Calculated properties

We ran r2SCAN + T-matrix on a phosphorus dopant on an aluminum site in aluminum nitride (AlN) (zero net charge) (remark: not checked against measurements) and found that its minimum resonant phonon-scattering frequency, sharp or broad, from the phase shifts δ(ω) is 4.5 THz.

We ran r2SCAN + T-matrix on sodium in an interstitial position in cubic boron nitride (q = +1) (remark: not checked against measurements; the defect's scattering is probably a little low; a charged defect's resonance can depend on the cell's size) and found that its minimum resonant phonon-scattering frequency, sharp or broad, from the phase shifts δ(ω) is 10 THz.

When a ruthenium dopant on a silicon site in 4H-silicon carbide (4H, Si(h) site, q = +1, S = 1/2) is calculated with r2SCAN + T-matrix (remark: not checked against measurements; the defect's scattering is probably a little low; a charged defect's resonance can depend on the cell's size; leaves out scattering by the defect's spin or reorientation; rough, as its electronic state depends on the k-points; sensitive to a small gap between the defect's levels), the minimum resonant phonon-scattering frequency, sharp or broad, from the phase shifts δ(ω) is 4.3 THz.

When a bismuth dopant on an indium site in indium phosphide (InP) (zero net charge) is calculated with r2SCAN + T-matrix (remark: not checked against measurements), the minimum resonant phonon-scattering frequency, sharp or broad, from the phase shifts δ(ω) is 1.5 THz.

We ran r2SCAN + T-matrix on an iron dopant on a gallium site in indium gallium zinc oxide (ZnInGaO₄) (space group R3m) (ordered model, q = +1, spin moment 4 μB) (remark: not checked against measurements; the defect's scattering is probably a little low; a charged defect's resonance can depend on the cell's size; leaves out scattering by the defect's spin or reorientation; the change in the bonds probably reaches beyond the atoms calculated; the real, disordered material conducts heat much less well) and found that its minimum resonant phonon-scattering frequency, sharp or broad, from the phase shifts δ(ω) is 5.0 THz.

We ran PBEsol (partly with r2SCAN force constants) + T-matrix on a bismuth dopant on a gallium site in gallium nitride (GaN) (zero net charge) (remark: not checked against measurements) and found that its minimum resonant phonon-scattering frequency, sharp or broad, from the phase shifts δ(ω) is 2.1 THz.

When an yttrium dopant on an indium site in bixbyite indium oxide (space group Ia-3) (indium site of C2 point symmetry, defect with charge +2 e) is calculated with HSE06 (partly with r2SCAN force constants) + T-matrix (remark: not checked against measurements; the defect's scattering is probably a little low; a charged defect's resonance can depend on the cell's size), the minimum resonant phonon-scattering frequency, sharp or broad, from the phase shifts δ(ω) is 4.6 THz.

When N on O's site in beta-Ga2O3 (space group C2/m) (threefold (two tetrahedral Ga neighbors) O site, charge +1, N relaxed off the site) is calculated with PBEsol (partly with r2SCAN force constants) + T-matrix (remark: not checked against measurements; the defect's scattering is probably a little low; a charged defect's resonance can depend on the cell's size), the minimum resonant phonon-scattering frequency, sharp or broad, from the phase shifts δ(ω) is 3.8 THz.

We ran PBEsol (partly with r2SCAN force constants) + T-matrix on iron in an interstitial position in zinc-blende GeSi (ordered configuration, charge state 0, spin S = 2/2) (remark: not checked against measurements; leaves out scattering by the defect's spin or reorientation; from a small supercell, whose images affect the defect strongly; the real, disordered material conducts heat much less well) and found that its minimum resonant phonon-scattering frequency, sharp or broad, from the phase shifts δ(ω) is 4.4 THz.

We ran r2SCAN + T-matrix on Sb on Al's site in zinc-blende AlAs (space group F-43m) (neutral) (remark: not checked against measurements) and found that its minimum resonant phonon-scattering frequency, sharp or broad, from the phase shifts δ(ω) is 1.4 THz.

We ran HSE06 (partly with r2SCAN force constants) + T-matrix on Al on In's site in wurtzite InN (space group P63mc) (neutral) (remark: not checked against measurements) and found that its minimum resonant phonon-scattering frequency, sharp or broad, from the phase shifts δ(ω) is 5.1 THz.

We ran PBEsol (partly with r2SCAN force constants) + T-matrix on Fe on Si's site in β-Si3N4 (space group P63/m) (charge -1, 5 unpaired electrons) (remark: not checked against measurements; the defect's scattering is probably a little low; a charged defect's resonance can depend on the cell's size; leaves out scattering by the defect's spin or reorientation; this method makes the pure crystal's conductivity far too high) and found that its minimum resonant phonon-scattering frequency, sharp or broad, from the phase shifts δ(ω) is 5.0 THz.

We ran r2SCAN + T-matrix on a magnesium substitutional in silicon (Si) (q = -2) (remark: not checked against measurements) and found that its minimum resonant phonon-scattering frequency, sharp or broad, from the phase shifts δ(ω) is 3.2 THz.

When an erbium dopant on a tin site in rutile tin dioxide (q = -1) is calculated with r2SCAN + T-matrix (remark: not checked against measurements; the defect's scattering is probably a little low; a charged defect's resonance can depend on the cell's size), the minimum resonant phonon-scattering frequency, sharp or broad, from the phase shifts δ(ω) is 2.1 THz.

When a nitrogen dopant on an oxygen site in alpha-alumina (net charge +5, off-centre N in the optimised geometry, akin to an interstitial with an adjacent vacancy) is calculated with r2SCAN + T-matrix (remark: not checked against measurements; the defect's scattering is probably a little low; a charged defect's resonance can depend on the cell's size), the minimum resonant phonon-scattering frequency, sharp or broad, from the phase shifts δ(ω) is 5.0 THz.

We ran r2SCAN + T-matrix on P on Mg's site in MgO (space group Fm-3m) (charge +3) (remark: not checked against measurements; the defect's scattering is probably a little low; a charged defect's resonance can depend on the cell's size) and found that its minimum resonant phonon-scattering frequency, sharp or broad, from the phase shifts δ(ω) is 10 THz.